Computed values

Crystal	System	Theory	Remark	Result
an isolated pair of neutral K and Br atoms	lowest electronic state found, spin-unrestricted	scalar-relativistic r2SCAN	-	net unpaired electron count at an internuclear distance of 1.1 Å 2; net unpaired electron count at an internuclear distance of 1.2 Å 0.00; net unpaired electron count at an internuclear distance of 1.3 Å 0.00; net unpaired electron count at an internuclear distance of 1.4 Å 2; net unpaired electron count at an internuclear distance of 1.6 Å 0.00; net unpaired electron count at an internuclear distance of 1.8 Å 0.00
an isolated pair of neutral P and La atoms	lowest electronic state found, spin-unrestricted	scalar-relativistic MP2	unlike r2SCAN's	net unpaired electron count at an internuclear distance of 0.5 Å 0.00; net unpaired electron count at an internuclear distance of 1.4 Å 0.00
an isolated pair of neutral Li and Bi atoms	lowest electronic state found, spin-unrestricted	scalar-relativistic LDA	unlike r2SCAN's	net unpaired electron count at an internuclear distance of 1.6 Å 0.00
isolated Ne⁰–Ni⁰ atom pair	different orbitals for different spins, lowest state found	scalar-relativistic r2SCAN	spin-contaminated, so the true ground state's may differ	net unpaired electron count at an internuclear distance of 1.5 Å 0.00